First-principles data

At the a mean-field microkinetic model on RPBE//rev-vdW-DF2 (worse than guessing on published processes) level, Mo thermal ALD on Mo(321) with MoCl5 as the precursor and H2 as the co-reactant (doses: 10 Pa for 2 s then 100 Pa for 10 s, with 5 s purges) (remark: this model missed its lab check; depends on steps whose barriers are unknown; every site acts as a step edge in the model; no growth of Mo, with solid MoCl2 favoured; that may be false, as this functional puts deposition too far uphill) shows a net Mo loading per cycle at T = 100 °C of 0.00 atoms/nm² and a net Mo loading per cycle at T = 200 °C of 0.00 atoms/nm². At the a mean-field microkinetic model on RPBE//rev-vdW-DF2 (worse than guessing on published processes) level, thermal MoSi2 ALD on Si-terminated hexagonal MoSi2(10-11) using a MoCl5/SiH4 pulse sequence (doses: 10 Pa for 2 s then 100 Pa for 10 s, with 5 s purges) (remark: this model missed its lab check; some by-products' volatility is assumed; saturation is unsure, as dense layers rebuild the surface; etching; that may be false, as this functional puts deposition too far uphill; the amount may depend on the film's assumed reach) shows a net Mo loading per cycle at T = 400 °C of -5.0 atoms/nm² and a net Si loading per cycle at T = 400 °C of -10 atoms/nm². According to a mean-field microkinetic model on optB88-vdW//rev-vdW-DF2 (worse than guessing on published processes), thermal ALD of Mo3Si on Si-terminated Mo3Si(110) from Mo(PF3)6, then SiH2I2 (doses: 10 Pa for 2 s then 100 Pa for 10 s, with 5 s purges) (remark: this model missed its lab check; no growth of Mo3Si; that may be false, as this functional puts deposition too far uphill) has a net Mo loading per cycle at T = 100 °C of 0.00 atoms/nm², a net Si loading per cycle at T = 100 °C of 0.00 atoms/nm², a net Mo loading per cycle at T = 200 °C of 0.00 atoms/nm², a net Si loading per cycle at T = 200 °C of 0.00 atoms/nm², a net Mo loading per cycle at T = 300 °C of 0.00 atoms/nm² and a net Si loading per cycle at T = 300 °C of 0.00 atoms/nm².